{"formula": "HfZrO₄ (hafnium zirconate)", "sg": "P2₁/m, #11", "case": "(010)-oriented surface, film thickness 5.4 Å", "xc": "DFT (PBEsol)", "remark": "doubtful: it includes the strain energy of another functional's geometry", "surface energy [J/m²]": 1.81}
{"formula": "zinc-blende AlAs", "sg": "F-43m", "case": "(110) surface, 8.1 Å film", "xc": "BLYP", "remark": "doubtful: it includes the strain energy of another functional's geometry", "surface energy [J/m²]": 0.58}
{"formula": "face-centered cubic copper", "case": "(111)-oriented surface, film thickness 12.6 Å", "xc": "EAM (force field)", "surface energy [J/m²]": 1.50, "lab value": "Cu (Fm-3m): mean surface energy = 1.67 J/m² (near melting point)"}
{"formula": "SnPtS₄", "sg": "Imma, #74", "case": "(110)-oriented surface, film thickness 7.6 Å", "xc": "SevenNet-0 (machine-learned potential)", "surface energy [J/m²]": 0.28}
{"formula": "Ni₂Cu₅", "sg": "C2/m, #12", "case": "(001)-oriented surface, film thickness 14.9 Å", "xc": "DFT (PBEsol)", "surface energy [J/m²]": 2.17}
{"formula": "TaNbO₅", "sg": "Pmn2₁, #31", "case": "(100)-oriented surface, film thickness 3.8 Å", "xc": "MACE-MPA-0 (machine-learned potential)", "surface energy [J/m²]": 0.56}
{"formula": "ZrWC₂", "sg": "P-6m2, #187", "case": "(11-20)-oriented surface, film thickness 6.1 Å", "xc": "DFT (PBEsol)", "surface energy [J/m²]": 2.69}
{"formula": "Au2InSb", "sg": "P21/m", "case": "(100) surface, 11.2 Å film", "xc": "PET-MAD-S 1.6 (machine-learned potential)", "surface energy [J/m²]": 0.38}
{"formula": "monoclinic CuF2", "sg": "P21/c", "case": "(010) surface, 7.0 Å film", "xc": "DFT (PBEsol)", "surface energy [J/m²]": 0.51}
{"formula": "beta-gallium sesquioxide", "case": "(100)-oriented surface, film thickness 17.9 Å", "xc": "DFT (PBEsol)", "surface energy [J/m²]": 0.60}
{"formula": "tetragonal WO3", "sg": "P4/ncc", "case": "(100) surface, 7.9 Å film", "xc": "DFT (r2SCAN)", "remark": "doubtful: it includes the strain energy of another functional's geometry", "surface energy [J/m²]": 0.98}
{"formula": "wurtzite magnesium monoxide", "sg": "P6₃mc, #186", "case": "(10-10)-oriented surface, film thickness 11.4 Å", "xc": "MS2", "remark": "doubtful: it includes the strain energy of another functional's geometry", "surface energy [J/m²]": 1.46, "lab value": "MgO (Fm-3m): mean surface energy = 1.2 J/m² (approximate experimental value)"}